Simulation summary

Formula; Space group; Case; Theory; Remark; Result
orthorhombic molybdenum mononitride; Pnma, no. 62; -; HSE06; -; density of states within about 0.2 eV of the Fermi energy 0.249 states/eV per atom
Cu3AuSn6; R-3m; -3% uniaxial strain along [0001]; r²SCAN+SOC; -; "density of states within about 0.2 eV of the Fermi energy 0.371 states/eV per atom; elastic strain energy 5.007 meV/atom; axial stress under uniaxial loading (tensile positive) -2.464 GPa"
Ba4Mg3Zn; P4/mmm; -; rMS-RPBEl; -; density of states within about 0.2 eV of the Fermi energy 0.845 states/eV per atom
tetragonal Ca₂IrO₄; I4/mmm, no. 139; -; r²SCAN+D3(BJ); doubtful: the cells may be in different spin or electronic states, so their differences needn't come from the stated change; density of states within about 0.2 eV of the Fermi energy 0.480 states/eV per atom
rhombohedral Mo₂NbNi; R3̄m, no. 166; -; r²SCAN+rVV10; -; "density of states within about 0.2 eV of the Fermi energy 0.919 states/eV per atom; mean magnitude of the group velocity on the Fermi surface 4.151 10⁵ m/s"
tetragonal CoPdSi₄; P4/mmm, no. 123; -; r²SCAN; -; density of states within about 0.2 eV of the Fermi energy 0.205 states/eV per atom
triclinic Au₂Pd₄Sn₃; P1̄, no. 2; -; PBEsol; -; density of states within about 0.2 eV of the Fermi energy 0.422 states/eV per atom
tetragonal AlMo₆Nb; P4/mmm, no. 123; under biaxial strain of +1.5% in the (001) plane; r²SCAN; -; "density of states within about 0.2 eV of the Fermi energy 0.870 states/eV per atom; elastic strain energy 7.694 meV/atom; average in-plane normal stress (+ tensile, − compressive) 5.192 GPa"
orthorhombic As₂FeV; Pmc2₁, no. 26; -; r²SCAN; -; "density of states within about 0.2 eV of the Fermi energy 0.384 states/eV per atom; spin polarization near the Fermi level 27.89 %; Hill-averaged shear modulus GH 85.46 GPa; VRH-averaged elastic modulus E 207.6 GPa; maximum local spin moment 1.948 μ_B; Poisson's ratio (Voigt–Reuss–Hill average) 0.214"
W2Nb3Ni; Pmmm; -; HSE06; -; density of states within about 0.2 eV of the Fermi energy 0.741 states/eV per atom
hexagonal CMn₂Sb; P6₃/mmc, no. 194; -; SCAN; -; "density of states within about 0.2 eV of the Fermi energy 0.446 states/eV per atom; spin polarization near the Fermi level -18.81 %; maximum local spin moment 2.786 μ_B"
Pt5Cu3; Cmmm; -; r²SCAN+rVV10; -; density of states within about 0.2 eV of the Fermi energy 0.771 states/eV per atom